First-principles data

Formula & Symmetry & Method & Colour CIELAB (L*) & Colour CIELAB (a*) & Colour CIELAB (b*) & Colour CIELAB (C*) \\
\hline
La2MgNi & #123 & r²SCAN & 81 & -2 & 6 & 7 \\